Within AM05, triclinic AuAg₃C₄N₄S₄ [P1, no. 1] (remark: doubtful: it includes the strain energy of another functional's geometry) is found to have a mixing enthalpy with respect to C2/c AgCNS and C2/c AuCNS of 2.101 meV per atom.